Computed values

Task: estimate the transition-state theory on r²SCAN+rVV10 result for the reaction As-Se + HF → As-F + H-Se of one molecule with one As-Se bond in As2Se3 glass (attack on As bonded to 3 Se, cleaving one typical 2.4 Å bond to Se that bridges 2 As at 106°) (remark: not checked against measurements; a learned potential made the glass; the highest of 2 saddles; a higher saddle may lie on the way; no tunnelling or back reaction).
Answer: log10 of the pre-exponential factor in s⁻¹ at 25 °C, including the zero-point contribution 13.5, intrinsic rate constant at 400 °C with the molecule in place at the bond (log10 of the value in s⁻¹) 3.4, lg r at 400 °C (reaction frequency r per bond in s⁻¹, gas uptake equilibrated at 1 bar) -0.8, log10 of the pre-exponential factor in s⁻¹ at 400 °C, including the zero-point contribution 12.9, intrinsic rate constant at 900 °C with the molecule in place at the bond (log10 of the value in s⁻¹) 7.3 and lg r at 900 °C (reaction frequency r per bond in s⁻¹, gas uptake equilibrated at 1 bar) 2.2

Task: estimate the HSE06 hybrid DFT result for Ca on Al's site next to Zn on Al's site in wurtzite AlN [P63mc] (charge -1, spin 1/2, about Cs symmetry, nucleus: Ca with 5 N at 2.18 to 2.89 Å, part of the defect, 2.19 Å from the atom with the most spin).
Answer: ⁴³Ca quadrupolar coupling constant CQ -2.58 MHz, nuclear quadrupole coupling asymmetry η 0.83, Voronoi atomic spin population ρ 0.043 electrons, spin-up minus spin-down s occupation in the atom's PAW sphere 0.005 electrons, p-orbital spin population in the atom's PAW sphere 0.012 electrons and atomic d spin population ρd (PAW sphere) 0.029 electrons

Q: What does r2SCAN meta-GGA give for a Ga atom (bonded to 4 O; 3.69 Å from the defect) at an O vacancy (charge +2; the missing O was bonded to 3 Ga; nearest metals Ga at 1.8 Å, Ga at 2.0 Å, Ga at 2.4 Å, Ga at 3.2 Å and Ga at 3.2 Å) in a-Ga-Zn-O (cation ratio Ga:Zn = 5:1) (remark: not checked against measurements; a learned potential made the glass; without the cell's charged background, about 0.2 eV higher per unit of positive charge; with the core hole its sign may differ)?
A: The ΔEB(Ga 1s, initial state) with respect to the pristine-film Ga average is 0.31 eV and the initial-state contribution to the Ga 1s binding energy shift, referenced to the same atom with no defect present is 0.14 eV.

Q: What does r²SCAN+rVV10 give for the reaction O-AlMe2* + H2 → O-AlHMe* + CH4 (co-reactant's ligand exchange; following O-H* + AlMe3 → O-AlMe2* + CH4; the grafted Al is bonded to one O and one OH of the surface) on (101)-oriented alpha-cristobalite SiO2 with a silanol number of 4.9 OH/nm2 (all single silanols) (calculated in a cell of 1.63 square nanometers) (remark: not checked against measurements)?
A: The ΔE_ads of the pre-reaction complex (negative when bound) is -0.06 eV, the E_rxn (non-interacting reactants to non-interacting products) is -0.16 eV, the final-state energy with the by-product desorbed, referenced to the isolated reactants (best site found) is -0.31 eV and the energy of reaction with all products still adsorbed, relative to the isolated reactants is 0.34 eV.

Q: What does r²SCAN+rVV10//rev-vdW-DF2 give for Si2H6* → SiH3SiH2* + H* on Ni/Si-terminated NiSi(111) with 8.6 preadsorbed CO per nm² (1.16 nm² of surface per periodic cell) (remark: the same calculation in rev-vdW-DF2 missed its lab check on clean surfaces' barriers; the surface itself rearranges; the layer rearranges into a higher form than its reference, and a lower one may exist)?
A: The activation barrier relative to the adsorbed reactant is 1.27 eV, the reverse barrier referenced to the products adsorbed separately is 1.06 eV and the saddle-point energy with respect to the gaseous reactant is 0.92 eV.

Q: What does r2SCAN meta-GGA give for Zr at the coincidence interface of Mo(110) with bcc Ta(110) (one solute atom per 0.63 nm², matched at 9:8 surface cells, rotated by 19.5°, Ta strained by 1.1% and 1.1%) (remark: not checked against measurements; an idealized interface, with no sites tried inside the Ta; an atom of the conductor has entered the other material)?
A: The minimum segregation energy over all sites, relative to a substitutional site in bulk Mo (negative if bound) is 0.13 eV.

Task: estimate the HSE06 hybrid DFT result for Sn_Sb in monoclinic BiSbTe3 [#10] (chemically ordered alloy, elemental reservoirs (Δμi = 0 for all species)) (remark: an unsure finite-size correction; not checked against measurements).
Answer: defect formation energy E^f for a mid-gap Fermi level -0.33 eV, stable charge state q at midgap EF -1 e and formation energy at the VBM for charge state -1 -0.01 eV

Task: estimate the r2SCAN meta-GGA result for a Ga atom (bonded to 4 O at 1.82 to 1.87 Å) in amorphous oxide with a metal composition of In:Ga:Zn = 2:3:1 (defect-free, melt-quenched sample 8) (remark: such values missed their lab check; a learned potential made the glass).
Answer: ⁷¹Ga NMR quadrupolar coupling parameter C_Q 16.9 MHz and asymmetry parameter of the nuclear quadrupole interaction 0.71

Q: What does PBEsol (partly with r²SCAN force constants) + T-matrix and Boltzmann transport give for N_O in c-In2O3 (q = -1, n_def = 1 × 10²⁰ cm⁻³, no scattering by free carriers) (remark: the same calculation in r2SCAN missed its lab check on dopants that give free carriers; the defect's scattering is probably a little low)?
A: The κL (300 K, defect IFC perturbation only) is 12.6 W/m-K.

Task: estimate the DFT-LDA result for a parallel bilayer of MoSi2N4 sliding from AbBcBbA BcCaCcB to AbBcBbA CaAbAaC stacking (with -2% biaxial strain applied, stacking notation starts at the bottom, capitals mark anions) (remark: the same calculation in r2SCAN+rVV10 missed its lab check).
Answer: shear DW width (FK model) 8.71 nm

Q: What does G0W0@ωB97X-D3(BJ)//ωB97X-D3(BJ) give for gaseous GaCl2(hfac) (name: dichloro(hexafluoroacetylacetonato)gallium) (remark: not checked against measurements)?
A: The ionization energy of occupied level 14, counted from the highest, degenerate levels grouped is 17.5 eV, the ionization energy of occupied level 15, counted from the highest, degenerate levels grouped is 17.7 eV, the ionization energy of occupied level 16, counted from the highest, degenerate levels grouped is 17.8 eV, the ionization energy of occupied level 17, counted from the highest, degenerate levels grouped is 18.5 eV, the ionization energy of occupied level 18, counted from the highest, degenerate levels grouped is 19.6 eV and the ionization energy of occupied level 19, counted from the highest, degenerate levels grouped is 20.0 eV.

Q: What does HSE06-D3(BJ)//r²SCAN+rVV10 give for the reaction Hf(dmae)* + 3 F* → Hf vacancy + HfF3(dmae)(g) (dmae = 2-dimethylaminoethoxide) at a top Hf atom (originally bonded to 6 F) on HfF4 surface with (100) orientation (simulation cell with a 1.52 nm² cross-section parallel to the surface) (remark: not checked against measurements)?
A: The desorption energy (E_des) of the etch product is 4.07 eV.

Q: What does r²SCAN+rVV10 give for a single Zn adatom on bare InP(110)?
A: The nearest-neighbor P distance at the saddle point of the minimum-barrier hop is 2.52 angstrom, the adatom height at the transition state of the easiest hop, relative to the clean surface's outermost atom is 0.63 angstrom, the Bader charge at the transition state of the lowest-barrier hop is 0.11 e and the absolute value of the Hirshfeld-projected spin moment on the adatom, easiest-hop TS is 0.00 μ_B.

Task: estimate the PBEsol ΔSCF on r²SCAN geometries result for the O_P-O_P associate in cubic GaP (charge +2, atom: O with 3 Ga at 1.98 to 2.03 Å, part of the defect) (remark: such values missed their lab check; one k-point can split like atoms by about 0.3 eV).
Answer: O 1s core-level shift with respect to O_P in the +1 charge state 0.25 eV

Task: estimate the DD-r²SCAN result for the C_O-Y_Hf associate in ordered Hf0.5Zr0.5O2 [#7] (chemically ordered alloy, most stable configuration at every charge state) (remark: its two charges lie on unlike sites or axes; not checked against measurements).
Answer: (−1/+1) thermodynamic transition level above the valence band edge 3.59 eV, dε(+1/-1)/dP, referenced to the VBM 0 meV/GPa and pressure coefficient of the energy separation from the (+1/-1) level up to the CBM 14 meV/GPa

Q: What does ωB97X-D3(BJ) give for gaseous Pd(OH)(hfac)⁻ (doublet, anion of: (hexafluoroacetylacetonato)(hydroxo)palladium)?
A: The length of the shortest bond between central Pd and ligand O is 2.007 angstrom, the longest Pd–O distance from the central atom to a ligand is 2.393 angstrom, the O-Pd-O bond angle (min.) is 84 deg and the largest O–Pd–O bond angle is 171 deg.

Task: estimate the r2SCAN meta-GGA result for an additional B atom in a-W2N (in one cell, at the highest saddle of the easiest endless path, with nearby atoms W 2.05, W 2.12, W 2.14, W 2.17, W 2.21 Å away) (remark: a learned potential made the glass; no mode is imaginary here, as the unstable one also moves the host).
Answer: boron vibrational wavenumber in the fixed host (lowest of three modes) 398 cm⁻¹, intermediate of the three vibrational eigenfrequencies of the B atom in a static host 648 cm⁻¹ and vibrational frequency ν_max of B (highest of 3 modes, fixed host) 773 cm⁻¹

Task: estimate the rev-vdW-DF2//r²SCAN+rVV10 result for the reaction 2 N(surface) + 3 H2O(g) → 3 O(surface) + 2 NH3(g) on initially bare GaN(10-10), after replacing 2 N by 3 O at 6.1 places per nm² (simulation cell with a 0.99 nm² cross-section parallel to the surface) (remark: not checked against measurements).
Answer: average reaction energy from zero to this coverage -2.60 eV and mean reaction energy between 4.1 nm⁻² and this coverage -2.33 eV

Q: What does HSE06 hybrid DFT give for the P_Si-V_Si associate in tetragonal HfO4Si [#141] (charge 0, spin 1/2, about C1 symmetry, nucleus: O with 1 O at 1.31 Å, part of the defect and with the most spin)?
A: The oxygen-17 hyperfine interaction tensor eigenvalue closest to zero is 56.4 MHz, the ¹⁷O HFC principal value Aii (second largest in magnitude) is 58.1 MHz, the ¹⁷O principal hyperfine coupling constant (largest in magnitude) is -294 MHz and the core-polarisation term of the isotropic ¹⁷O HFCC is 97.5 MHz.

Task: estimate the HSE06 on r²SCAN geometries result for an O atom (bonded to 1 In and 2 Ga; 3.48 Å from the defect) (the lower in coupling of 2 such) at an O vacancy (charge 0; the missing O was bonded to 3 Ga; nearest metals Ga at 1.6 Å, Ga at 2.0 Å, Ga at 2.1 Å, In at 3.3 Å and Ga at 3.4 Å) in a-In-Ga-O (cation ratio In:Ga = 1:2) (remark: such values missed their lab check; a learned potential made the glass; includes a lasting rearrangement of the glass; the sign means little, as η is near 1).
Answer: oxygen-17 quadrupolar coupling C_Q 4.64 MHz

Q: What does RPBE on r²SCAN geometries give for the recoil ejection of GeF from the surface of initially bare Ge(100), with buckled dimers (p(2×2)), then modified (added F: 12.5 per nm²) (kick along the outward normal to the group GeF as a whole, which has 2 Ge-Ge and 2 Ge-F bonds to the surface and whose Ge lies 1.73 Å below the highest atom, 1.28 nm² cell at 0 K) (remark: the same calculation in r2SCAN missed its lab check on differences between elements' cohesive energies)?
A: The energy cost of removing a neutral GeF group with both fragment and surface held rigid is 3.80 eV.

Task: estimate the harmonic transition-state theory on r²SCAN+rVV10//rev-vdW-DF2 result for the surface reaction cyclo[CH(SiI3)CHCHCHCH]* -> cyclo[CH(SiI2)CHCHCHCH]* + I* on the (131) face of C54 TiSi2, Si/Ti-terminated, in the a < b < c setting (remark: the same calculation in rev-vdW-DF2 missed its lab check on barriers; close to its periodic image, so may depend on the cell's size; it probably has a faster way to split).
Answer: decadic logarithm of the forward rate coefficient in s⁻¹ at 200 °C 11.8, decadic logarithm of the forward rate coefficient in s⁻¹ at 300 °C 11.8, decadic logarithm of the forward rate coefficient in s⁻¹ at 400 °C 11.9, log10 of the reverse rate constant in s⁻¹ at 300 °C, per site at unit coverages -8.5 and log10 of the probability of reaction per surface impingement from the gas at 300 °C 0.0

Task: estimate the HSE06 hybrid DFT result for F_i near the a-HfO2/a-InGaZn4O7 interface (amorphous HfO2 layer, 4.6 Å away from interface 1, bonded to 2 hafnium atom(s) when the charge is +1 and 3 when it is -1) (remark: one site in one model).
Answer: net spin magnetic moment in charge state -1 0.00 μ_B, shortest interatomic distance from the F atom to a bonded neighbour, Hf, charge state -1 2.186 angstrom and IAO partial charge on F (charge state -1) -0.51 e

Task: estimate the r²SCAN+rVV10//rev-vdW-DF2 result for the reaction 1/2 [ScCl3]2(g) + SiCl4(g) + 7/2 H2(g) → ScSi(s) + 7 HCl(g) (remark: this method missed its lab check, putting depositions too far uphill).
Answer: ΔE_elec of reaction 6.95 eV, thermodynamic driving force as ΔG of reaction at 200 °C, each gas at 1 bar 5.55 eV, thermodynamic driving force as ΔG of reaction at 300 °C, each gas at 1 bar 5.26 eV and thermodynamic driving force as ΔG of reaction at 400 °C, each gas at 1 bar 4.97 eV